DFT results

Calculations on LiBa$_{3}$SrB$_{3}$N$_{6}$ [No. 166] with LDA (remark: doubtful: it includes the strain energy of another functional's geometry) yield a mixing energy relative to LiSr$_{4}$B$_{3}$N$_{6}$ and LiBa$_{4}$B$_{3}$N$_{6}$ in the Im$\bar{3}$m structure of -1.256 meV per atom. Calculations on LiBa2Sr2B3N6 [Fmmm] with HSE12s (remark: doubtful: it includes the strain energy of another functional's geometry) yield a mixing energy relative to LiSr$_{4}$B$_{3}$N$_{6}$ and LiBa$_{4}$B$_{3}$N$_{6}$ in the Im$\bar{3}$m structure of -0.406 meV per atom.